[DD-PBE0 on HSE06 geometries] alpha-Al2O3 (R-3c), In on Al's site, charge +1, spin 1/2, about C1 symmetry, nucleus: Al with 6 O at 1.85 to 1.97 Å, 3.33 Å from the atom with the most spin (remark: the sign means little, as η is near 1): ²⁷Al quadrupolar coupling constant = -2.29 MHz
[HSE] aluminium nitride (AlN), Ge on the N site, charge +2, spin 3/2, about C3v symmetry, nucleus: Al with 4 N at 1.86 to 2.11 Å, 1 Ge at 2.44 Å and 3 Al at 2.61 Å, 2.44 Å from the atom with the most spin: ²⁷Al quadrupolar coupling constant = 13.2 MHz, η_EFG = 0.00, ∫(ρ↑ − ρ↓) dV over the atom's Voronoi cell = 0.074 electrons, l = 0 projected spin population in the atom's PAW sphere = -0.004 electrons, p contribution to the site's PAW-sphere spin magnetisation = 0.013 electrons, d-orbital spin population in the atom's PAW sphere = 0.018 electrons